First-principles data

| Compound | Symmetry | System | Theory | Remark | ΔE_sub [eV] |
|---|---|---|---|---|---|
| Ca2CoNiN2 | Pmmm, No. 47 | iron incorporated on the cobalt sublattice, 1 in 4 | r2SCAN | doubtful: the cells may be in different spin or electronic states, so their differences needn't come from the stated change | -0.70 |
| Sr2Au4InSn3 | P-4m2, No. 115 | aluminum incorporated on the indium sublattice, 1 in 4 | r2SCAN | - | -0.09 |
| Sc4InSnC2 | P-6m2, No. 187 | lanthanum incorporated on the scandium sublattice (site 1 of 2), 1 in 16 | LDA | doubtful: it includes the strain energy of another functional's geometry | 2.02 |
| MgScPt | P31m, No. 157 | gold incorporated on the platinum sublattice (next to 6 Mg and 3 Sc), 1 in 18 | HSE06 | - | 1.20 |
| Ga4AlPSb4 | R3m, No. 160 | cadmium incorporated on the gallium sublattice (site 3 of 4), 1 in 12 | PBEsol | doubtful: it relaxed to a cell whose proportions differ from the given one's by over 8% | 0.70 |
| LaCo2BP | I4mm, No. 107 | potassium incorporated on the lanthanum sublattice, 1 in 5 | r2SCAN | - | 2.44 |
| TaVO5 | P4/nmm, No. 129 | titanium incorporated on the vanadium sublattice, 1 in 4 | r2SCAN | - | 0.55 |
| Al3NP2 | Imm2 | Pb substituting for Al (next to 2 N), 1 in 27 | HSE06 | - | 2.97 |